{"compound": "trigonal SrBi2O6", "space_group": "P-31m, #162", "method": "HSE06 hybrid DFT", "energy of formation [eV/atom]": -1.31}
{"compound": "Ag3W3F22", "space_group": "P4/m", "method": "r2SCAN+U", "energy of formation [eV/atom]": -2.34}
{"compound": "SiH3F", "space_group": "Cmc21", "method": "r2SCAN meta-GGA", "energy of formation [eV/atom]": -0.81}
{"compound": "Ni2Ge", "space_group": "P63/mmc", "method": "r2SCAN meta-GGA", "energy of formation [eV/atom]": -0.23, "lab value": "Ni2Ge (Pnma): formation enthalpy = -26.3 kcal/mol (298 K)"}
{"compound": "3R-tantalum diselenide", "method": "rev-vdW-DF2", "energy of formation [eV/atom]": -0.81}
{"compound": "LiTiO2", "space_group": "I41/a", "method": "r2SCAN+U", "energy of formation [eV/atom]": -2.84}
{"compound": "tetragonal Sc2TiCo2", "space_group": "I4/mmm, #139", "method": "DFT (PBEsol)", "energy of formation [eV/atom]": -0.30}
{"compound": "tetragonal Rb2MgSbI", "space_group": "P4/nmm, #129", "method": "optB86b-vdW", "energy of formation [eV/atom]": -0.97}
{"compound": "CaMgZr2N4", "space_group": "R-3m", "method": "r2SCAN meta-GGA", "energy of formation [eV/atom]": -1.68}
{"compound": "BaTiO3", "space_group": "P41", "method": "DFT (PBE)", "energy of formation [eV/atom]": -3.10, "lab value": "BaTiO3 (α): formation enthalpy = -1651.8 kJ/mol, or -3.424 eV/atom (298 K)"}
{"compound": "tetragonal K2Hg5", "space_group": "P4/mbm, #127", "method": "r2SCAN meta-GGA", "energy of formation [eV/atom]": -0.18}
{"compound": "tetragonal Cs4Sn3I2Br10", "space_group": "P4/m, #83", "method": "r2SCAN+rVV10", "energy of formation [eV/atom]": -1.32}